First-principles data

1. Sn$_{2}$Ge$_{9}$Si$_{2}$ (P222$_{1}$): HSEsol calculated E$_{g}$ 1.17 eV
2. MgPH (Pnma): HSE net magnetic moment μ 0.00 μB per atom
3. SrNi$_{4}$B (Pnma): r²SCAN rigidity modulus 54 GPa, modulus of elasticity in tension 142 GPa
4. Y2BiInO7 (P-1): r²SCAN incompressibility 157 GPa